[DFT (r2SCAN)] R3m InGaZnO₄ with 11.1% of the Ga atoms replaced by Te (1.4×10²¹ cm⁻³), crystal with Ga and Zn in separate layers, periodic array of neutral dopants, at the undoped r2SCAN lattice, site symmetry m, no spin-orbit coupling (remark: not checked against measurements; another form is close in energy, and other methods may prefer it): computed band-centre energy of the second-lowest majority-spin gap-state band, referenced to the VBM = 1.60 eV, computed lower edge of the second-lowest majority-spin in-gap impurity band relative to the valence band maximum = 1.54 eV, computed second-lowest majority-spin in-gap impurity band, top above E_VBM = 1.64 eV, filling fraction of the second-lowest in-gap impurity band in the majority-spin channel = 100 %, Te site projection of the second-lowest spin-majority in-gap defect band = 50 %, contribution from atoms neighbouring the Te impurity to the second-lowest-lying majority-spin defect band in the gap = 31 %